With DFT-HSE06, we obtain for Cl2SSnZn [Cmcm] (-1.6% strain applied along the [001] axis) a computed energy band gap of 3.09 eV.